Simulation summary

hexagonal In5AlN5As in P-6m2 | rev-vdW-DF2 | electronic density of states near the Fermi level (within about 0.4 eV): 0.152 states/eV per atom
monoclinic Al16RhCuRu6 in C2/m, (001) plane strained biaxially by +2% | BEEF-vdW | electronic density of states near the Fermi level (within about 0.4 eV): 0.275 states/eV per atom